Computed values

We ran r2SCAN on Eu₂Pt₂In (space group C2/c, No. 15) and found that its 5s-projected electron count per In site in the occupied bands is 1.1, its occupied In 5s band centre relative to EF is -6.00 eV, its 5p-projected electron count per In site in the occupied bands is 2.1 and its occupied In 5p band centre relative to EF is -2.61 eV.
When Pd4Pt5Cu2 (space group C2/m) is calculated with r2SCAN, the electric field gradient Vzz at Cu is 0.82 ×10²¹ V/m², the asymmetry parameter of the electric field gradient at Cu is 0.18, the absolute value of the nuclear quadrupole coupling constant of copper is 4.34 MHz and the highest nuclear quadrupole resonance frequency of copper is 2.18 MHz.
We ran r2SCAN on Ba₂Be₂O(BO₃)₂ (space group P6̄c2, No. 188) and found that its electron effective mass is 0.56 m₀.
When Sc₆AsSe₅ (space group C2/m, No. 12) is calculated with r2SCAN, the volume-normalised absorption cross-section of a small spherical particle in water over 400–700 nm is 23 μm²/μm³ and the volume-normalised absorption cross-section of a small spherical particle in water over 700–1350 nm is 18 μm²/μm³.